Task: estimate the rev-vdW-DF2//r2SCAN+rVV10 result for an inhibitor layer of 1,2,4-triazole (bound by triazole + OH* → C2H2N3* + H2O) on amorphous Al2O3 with 7.2 OH per nm² (1.11 nm² cell) (remark: r2SCAN+rVV10 missed its lab check on layers' densities and losses; another form might fill its gaps; one patch of a glass that a learned potential made; sensitive to the site; some protons have moved; the slab has a lower form).
Answer: coverage at saturation, defined by site exhaustion or by further molecules gaining over 0.6 eV less than the first 2.7 molecules per nm²

Task: estimate the rev-vdW-DF2//r2SCAN+rVV10 result for an inhibitor layer of (diethylamino)trimethylsilane (bound by SiMe3(NEt2) → C4H10N* + SiC3H9*) on clean Mo(110) (1.54 nm² cell) (remark: r2SCAN+rVV10 missed its lab check on layers' densities and losses).
Answer: coverage at saturation, defined by site exhaustion or by further molecules gaining over 0.9 eV less than the first 1.3 molecules per nm²

Task: estimate the optB88-vdW//r2SCAN+rVV10 result for an inhibitor layer of isopropanol (bound by iPrOH → C3H7O* + ½ H2) on clean Ru(0001) (1.57 nm² cell) (remark: r2SCAN+rVV10 missed its lab check on layers' densities and losses).
Answer: coverage at saturation, defined by site exhaustion or by further molecules gaining over 0.8 eV less than the first 3.8 molecules per nm²

Q: What does optB88-vdW//r2SCAN+rVV10 give for an inhibitor layer of 1,3-dimethylimidazol-2-ylidene (bound by IMe + H* → C5H9N2*) on amorphous HfO₂ with 6.7 OH per 100 Å² of surface (1.19 nm² cell) (remark: r2SCAN+rVV10 missed its lab check on layers' densities and losses; one more molecule would fit; one patch of a glass that a learned potential made)?
A: The coverage at saturation, defined by site exhaustion or by further molecules gaining over 0.5 eV less than the first is 0.8 molecules per nm².

Task: estimate the optB88-vdW//r2SCAN+rVV10 result for an inhibitor layer of trimethoxy(phenyl)silane (bound by SiPh(OMe)3 + H* → SiC8H11O2* + CH4O) on methylated a-SiO₂ (SiOCH model) with 2.8 Si-CH₃ and 1.4 OH per nm² (1.45 nm² cell) (remark: r2SCAN+rVV10 missed its lab check on layers' densities and losses; another form might fill its gaps; one patch of a glass that a learned potential made; the slab may have a lower form; this layer may not form).
Answer: coverage at saturation, defined by site exhaustion or by further molecules gaining over 0.5 eV less than the first 0.7 molecules per nm²

Task: estimate the r2SCAN+rVV10 result for an inhibitor layer of butylphosphonic acid (bound by BuPO3H2 → PC4H10O3* + ½ H2) on clean Co(0001) (1.47 nm² cell) (remark: this method missed its lab check on layers' densities and losses).
Answer: coverage at saturation, defined by site exhaustion or by further molecules gaining over 1.4 eV less than the first 5.4 molecules per nm²

Task: estimate the HSE06-D3(BJ)//r2SCAN+rVV10 result for an inhibitor layer of dichlorodimethylsilane (bound by SiMe2Cl2 + H* → SiC2H6Cl* + HCl) on amorphous Si₃N₄ with 4.3 NH₂ and 4.3 NH per 100 Å² of surface (1.16 nm² cell) (remark: r2SCAN+rVV10 missed its lab check on layers' densities and losses; one patch of a glass that a learned potential made; the slab has a lower form).
Answer: coverage at saturation, defined by site exhaustion or by further molecules gaining over 0.5 eV less than the first 2.6 molecules per nm²

Q: What does optB88-vdW//r2SCAN+rVV10 give for an inhibitor layer of butylphosphonic acid (bound by BuPO3H2 + OH* → PC4H10O3* + H2O) on Cu2O(100) with 5.6 bridging OH per nm² (a model of copper's native oxide) (1.43 nm² cell) (remark: r2SCAN+rVV10 missed its lab check on layers' densities and losses)?
A: The coverage at saturation, defined by site exhaustion or by further molecules gaining over 1.0 eV less than the first is 5.6 molecules per nm².

Q: What does optB88-vdW//r2SCAN+rVV10 give for an inhibitor layer of aniline (bound by aniline + OH* → C6H6N* + H2O) on hydroxylated hexagonal La₂O₃(0001) slab with a surface OH concentration of 10.0 nm⁻² (1.20 nm² cell) (remark: r2SCAN+rVV10 missed its lab check on layers' densities and losses; sensitive to the site; the full layer is unfavourable at 200 °C and 100 Pa; the slab has a lower form)?
A: The coverage at saturation, defined by site exhaustion or by further molecules gaining over 0.6 eV less than the first is 3.3 molecules per nm².

Task: estimate the RPBE//r2SCAN+rVV10 result for an inhibitor layer of (3-aminopropyl)triethoxysilane (bound by APTES → SiC7H18NO2* + C2H5O*) on clean W(110) (1.48 nm² cell) (remark: r2SCAN+rVV10 missed its lab check on layers' densities and losses).
Answer: coverage at saturation, defined by site exhaustion or by further molecules gaining over 2.2 eV less than the first 0.7 molecules per nm²

Q: What does optB88-vdW//r2SCAN+rVV10 give for an inhibitor layer of (dimethylamino)trimethylsilane (bound by SiMe3(NMe2) → SiC5H14N* + ½ H2) on bare Cu(110) (1.08 nm² cell) (remark: r2SCAN+rVV10 missed its lab check on layers' densities and losses)?
A: The coverage at saturation, defined by site exhaustion or by further molecules gaining over 0.5 eV less than the first is 1.9 molecules per nm².

Q: What does optB88-vdW//r2SCAN+rVV10 give for an inhibitor layer of butyltrihydroxysilane (bound by Si(nBu)(OH)3 → SiC4H11O3* + ½ H2) on bare TiN(100) surface (1.78 nm² cell) (remark: r2SCAN+rVV10 missed its lab check on layers' densities and losses; its electronic state is in doubt)?
A: The coverage at saturation, defined by site exhaustion or by further molecules gaining over 1.6 eV less than the first is 5.6 molecules per nm².